{"compound": "Zr-Co-Pt compound ZrCoPt2", "space_group": "I4/mmm", "system": "Zr_Pt[0], 36-atom cell, from the pure elements", "method": "r2SCAN+rVV10", "remark": "doubtful: it includes the strain energy of another functional's geometry", "formation energy E_f [eV]": 1.52}
{"compound": "zirconium rhodium arsenide (ZrRhAs)", "space_group": "P31m", "system": "As_Rh[0], 27-atom cell, from the pure elements", "method": "r2SCAN", "formation energy E_f [eV]": 2.39}
{"compound": "Ca-Rh-Pt-Sn compound Ca2RhPt3Sn4", "space_group": "P-4m2", "system": "Rh_Pt[0] (4-fold site), 30-atom cell, from the pure elements", "method": "PET-MAD-S 1.6 (machine-learned potential)", "formation energy E_f [eV]": 0.18}
{"compound": "ordered Sc0.5Ga0.125Al0.375N", "space_group": "Cm", "system": "Ga_i[0], 32-atom cell, from the pure elements", "method": "r2SCAN", "formation energy E_f [eV]": 5.90}
{"compound": "ordered NbAs0.125P0.875", "space_group": "P1", "system": "Vac_Nb[0] (site 1 of 5), 32-atom cell, from the pure elements", "method": "HSE06", "remark": "doubtful: it includes the strain energy of another functional's geometry", "formation energy E_f [eV]": 5.09}
{"compound": "calcium copper nickel arsenide (Ca2Cu3NiAs4)", "space_group": "P-4m2", "system": "Vac_Cu[0] (5-fold site), 30-atom cell, from the pure elements", "method": "PET-OMAD-S (machine-learned potential)", "formation energy E_f [eV]": 0.22}
{"compound": "Na2NiCrF7", "space_group": "Imma", "system": "neutral Ni-on-Cr antisite, 44-atom cell, from the pure elements", "method": "r2SCAN+rVV10", "remark": "not the ground state; doubtful: it includes the strain energy of another functional's geometry", "formation energy E_f [eV]": 4.45}
{"compound": "Co-Al compound Co2Al3", "space_group": "I4/mmm", "system": "Vac_Co[0], 25-atom cell, Al-rich", "method": "LDA", "remark": "doubtful: it includes the strain energy of another functional's geometry", "formation energy E_f [eV]": -0.27}
{"compound": "Y3Ni8Ga", "space_group": "Cm", "system": "neutral Ga-on-Y antisite (next to 1 Ga, 12 Ni and 3 Y), 36-atom cell, from the pure elements", "method": "MACE-MPA-0 (machine-learned potential)", "formation energy E_f [eV]": 0.51}
{"compound": "Ir-Cu-Al compound Ir2Cu3Al5", "space_group": "C2/m", "system": "Ir_i[0], 30-atom cell, from the pure elements", "method": "r2SCAN", "formation energy E_f [eV]": -0.79}
{"compound": "YbBi2O4I", "space_group": "P4/mmm", "system": "I_Bi[0], 32-atom cell, from the pure elements", "method": "SevenNet-l3i5 (machine-learned potential)", "formation energy E_f [eV]": 0.24}
{"compound": "ordered Cs0.75K0.25Cl", "space_group": "Cmmm", "system": "Vac_K[0], 32-atom cell, from the pure elements", "method": "r2SCAN", "formation energy E_f [eV]": 5.60}
{"compound": "CaPd2GeSi", "space_group": "P4/nmm", "system": "Vac_Ca[0], 30-atom cell, from the pure elements", "method": "PBEsol", "formation energy E_f [eV]": 3.53}
{"compound": "Zr3V2C5", "space_group": "R-3m", "system": "neutral C vacancy (next to 6 V), 40-atom cell, from the pure elements", "method": "WC", "remark": "doubtful: it includes the strain energy of another functional's geometry", "formation energy E_f [eV]": -0.25}
{"compound": "titanium hafnium niobium carbide (TiHf2NbC4)", "space_group": "R3m", "system": "Vac_C[0] (next to 6 Hf), 32-atom cell, from the pure elements", "method": "r2SCAN", "formation energy E_f [eV]": 1.67}
{"compound": "Cu2Cr3SbSe8", "space_group": "R-3m", "system": "Vac_Cu[0], 28-atom cell, from the pure elements", "method": "r2SCAN", "formation energy E_f [eV]": 0.80}
{"compound": "V-Ru-Zn compound VRu2Zn", "space_group": "Fm-3m", "system": "Zn_V[0], 32-atom cell, from the pure elements", "method": "N12", "remark": "doubtful: it includes the strain energy of another functional's geometry", "formation energy E_f [eV]": 1.14}
{"compound": "MgZnSn3O8", "space_group": "Cm", "system": "neutral O vacancy (site 1 of 6), 26-atom cell, from the pure elements", "method": "r2SCAN+D3(BJ)", "formation energy E_f [eV]": 4.44}
{"compound": "CsH2N", "space_group": "P1", "system": "Vac_Cs[0], 52-atom cell, from the pure elements", "method": "r2SCAN", "formation energy E_f [eV]": 2.78}
{"compound": "ordered Hf1.5Zr0.5N", "space_group": "P-3m1", "system": "Zr_i[0], 36-atom cell, from the pure elements", "method": "r2SCAN+SOC", "remark": "doubtful: it includes the strain energy of another functional's geometry", "formation energy E_f [eV]": 6.32}
{"compound": "Eu3B2O6", "space_group": "R-3c", "system": "Vac_B[0], 44-atom cell, from the pure elements", "method": "HSE06", "remark": "doubtful: it includes the strain energy of another functional's geometry", "formation energy E_f [eV]": 3.50}
{"compound": "Fe-Ni compound FeNi7", "space_group": "P4/mmm", "system": "Vac_Fe[0], 32-atom cell, Fe-rich", "method": "r2SCAN", "formation energy E_f [eV]": 2.09}
{"compound": "In5Ga3Te8", "space_group": "I4/mmm", "system": "neutral Ga vacancy (site 2 of 2), 32-atom cell, from the pure elements", "method": "vdW-DF2", "remark": "doubtful: it includes the strain energy of another functional's geometry", "formation energy E_f [eV]": 0.11}
{"compound": "MnCu4ZnAl2", "space_group": "P4/mmm", "system": "neutral Cu vacancy, 32-atom cell, from the pure elements", "method": "r2SCAN", "remark": "doubtful: it includes the strain energy of another functional's geometry", "formation energy E_f [eV]": 0.72}
{"compound": "magnesium cadmium zinc sulfide (MgCdZn4S6)", "space_group": "P3m1", "system": "Vac_Zn[0] (site 2 of 4), 36-atom cell, from the pure elements", "method": "PBEsol", "remark": "doubtful", "formation energy E_f [eV]": 4.21}
{"compound": "Hf5CN4", "space_group": "I4/mmm", "system": "Vac_Hf[0] (next to 1 C and 5 N), 50-atom cell, from the pure elements", "method": "r2SCAN", "remark": "doubtful", "formation energy E_f [eV]": 2.45}
{"compound": "CuZnF5", "space_group": "C2/c", "system": "neutral F vacancy (site 3 of 3), 28-atom cell, from the pure elements", "method": "r2SCAN+D4", "remark": "not the ground state; doubtful: it includes the strain energy of another functional's geometry", "formation energy E_f [eV]": 1.79}
{"compound": "rhodium palladium silicide (Rh2PdSi2)", "space_group": "P4/mbm", "system": "C_i[0], 30-atom cell, from the pure elements", "method": "PET-OMAD-S (machine-learned potential)", "formation energy E_f [eV]": 3.47}
{"compound": "SnGe7Se3Te5", "space_group": "Pm", "system": "neutral Ge vacancy (site 4 of 7), 32-atom cell, from the pure elements", "method": "HSE06", "remark": "doubtful: it includes the strain energy of another functional's geometry", "formation energy E_f [eV]": 0.53}
{"compound": "CsRb3Cu2As2", "space_group": "Pm", "system": "neutral Cs-on-Rb antisite (next to 4 As, 2 Cs, 4 Cu and 4 Rb), 32-atom cell, from the pure elements", "method": "N12", "remark": "doubtful: it includes the strain energy of another functional's geometry", "formation energy E_f [eV]": -0.04}
{"compound": "Sc3Co2In4", "space_group": "P-6", "system": "neutral Co-on-Sc antisite, 27-atom cell, from the pure elements", "method": "PBEsol", "formation energy E_f [eV]": 2.65}
{"compound": "ordered MgGa1.5Al0.5O4", "space_group": "R3m", "system": "Vac_O[0] (next to 1 Al and 3 Ga), 28-atom cell, from the pure elements", "method": "PBEsol", "formation energy E_f [eV]": 5.76}